Computed values

SiO2 on 4H-SiC(11-20), Si atom (bonded to 2 O at 1.63 to 1.77 Å and 2 C at 1.86 to 1.88 Å; 3.2 Å from the defect's centre; 0.7 Å into the 4H-SiC from the interface) at a Si vacancy (charge +1; spin moment 1 μB; 0.7 Å into the 4H-SiC from the interface) in a stack by PBEsol ΔSCF on HSE06 geometries (remark: atoms' shifts narrowly missed their lab check; one small model of the interface; the mean of any spin-split line; includes a wider rearrangement of the stack; atoms move off their sites; the frozen core made Si's shifts 12% too large in test molecules) -> Si 2p core-level shift (CLS) referenced to the same atom in the defect-free cell 1.51 eV